DFT results

TcC4H6S4 (C2/m) | r²SCAN+rVV10 | elastic constant (C11) 30.6 GPa | elastic constant (C12) 7.8 GPa | elastic constant (C13) 13.2 GPa | elastic constant (C22) 17.7 GPa | elastic constant (C23) 7.5 GPa | elastic constant (C33) 26.0 GPa
BaYAgTe2Se (C2/m) | r²SCAN+rVV10 | elastic constant (C11) 62.2 GPa | elastic constant (C12) 30.7 GPa | elastic constant (C13) 25.1 GPa | elastic constant (C22) 86.8 GPa | elastic constant (C23) 19.2 GPa | elastic constant (C33) 80.6 GPa
Ca2LaAg6 (P6/mmm) | r²SCAN | elastic constant (C11) 97.3 GPa | elastic constant (C12) 67.9 GPa | elastic constant (C13) 37.1 GPa | elastic constant (C33) 41.9 GPa | elastic constant (C44) 18.1 GPa
BaGd2Te4 (Pnma) | r²SCAN+rVV10 | elastic constant (C44) 26.4 GPa | elastic constant (C55) 16.2 GPa | elastic constant (C66) 21.9 GPa
CaBiO2I (Cmcm) | r²SCAN | elastic constant (C11) 113 GPa | elastic constant (C12) 19.0 GPa | elastic constant (C13) 30.1 GPa | elastic constant (C22) 52.2 GPa | elastic constant (C23) 24.1 GPa | elastic constant (C33) 131 GPa
triclinic K2Mo4O13 | r²SCAN | elastic constant (C44) 17.0 GPa | elastic constant (C55) 12.4 GPa | elastic constant (C66) 15.3 GPa | elastic constant (C14) 2.5 GPa | elastic constant (C15) 1.9 GPa | elastic constant (C16) -3.5 GPa
TaFeRhZn (F-43m) | r²SCAN | elastic constant (C11) 172 GPa | elastic constant (C12) 96.7 GPa | elastic constant (C44) 114 GPa
Sr3Pd4Si4 (Immm) | r²SCAN | elastic constant (C44) 39.5 GPa | elastic constant (C55) 42.7 GPa | elastic constant (C66) 34.2 GPa